Simulation summary

compound  space group  functional  remark  energy of mixing from LaPd2As2 and LaPd2P2 in the I4/mmm structure [meV/atom]
La2Pd4AsP3  Amm2  LAK  doubtful: it includes the strain energy of another functional's geometry  5.222